Compound	Space group	Method	Remark	ΔE_mix vs. I-42d GeSi2N4 and I-42d HfSi2N4 [meV/atom]
HfGeSi4N8	I-4, No. 82	PW91	doubtful: it includes the strain energy of another functional's geometry	59.89